{"formula": "Al3YO6", "sg": "R3", "case": "-1.2% uniaxial strain parallel to [0001]", "xc": "DFT-LDA", "strain-induced change in total energy [meV atom⁻¹]": 1.242, "axial stress under uniaxial loading (tensile positive) [GPa]": -3.547}